Calculated properties

According to DFT-r2SCAN, Cs2AgTeCl [P63/mmc, no. 194] has a formation energy per atom of -1.37 eV/atom. At the DFT-HSE06 level, BeB2O4 [I-42d] shows a formation energy per atom of -2.49 eV/atom. According to a learned potential, on a structure that the potential relaxed and DFT didn't, Ba2H2Se [I4/mmm, no. 139] has an equilibrium volume V0 from ML force field relaxation only (no DFT relaxation) of 23.53 Å³/atom, a MLFF formation energy E_form of the MLFF-optimised structure without DFT re-optimisation of -1.296 eV/atom and a MLIP energy above competing phases (MLIP-relaxed structure, no DFT relaxation) of 33 meV/atom. At the DFT-HSE06 level, TcIrGa4 [F222, no. 22] shows a calculated bandgap of 1.14 eV.